When a vacuum-separated ZrO₂ (101) slab containing 8 cation planes and constructed from the non-centrosymmetric orthorhombic structure (space group Pca2_1) (polar c axis, 1×2 supercell, 3 OH⁻ adsorbed on the positive surface and as many H⁺ on the negative surface per 74 Å² cell) is calculated with r2SCAN+rVV10 (remark: not checked against measurements; includes the effect of the field from its faces' net charge), the surface excess stress per side of the slab, parallel to the 5.06 Å cell axis (negative if compressive) is 1.27 N/m, the surface excess stress per side of the slab, at right angles to the 5.06 Å cell axis (negative if compressive) is 5.77 N/m and the excess shear stress per face along the 5.06 Å cell edge (absolute value) is 0.48 N/m.
When a free-standing (110) slab of tetragonal (P42/nmc) Hf₀.₅Zr₀.₅O₂ with 7 cation layers (indices in the a, b, c = 3.6, 3.6, 5.2 Å setting, Hf/Zr alternating plane by plane, adsorbate-free) is calculated with r2SCAN+rVV10 (remark: not checked against measurements; the film left that phase as it relaxed, and what it became depends on the search), the surface excess stress per side of the slab, parallel to the 5.06 Å cell axis (negative if compressive) is 0.23 N/m, the surface excess stress per side of the slab, at right angles to the 5.06 Å cell axis (negative if compressive) is 3.46 N/m and the excess shear stress per face along the 5.06 Å cell edge (absolute value) is 0.62 N/m.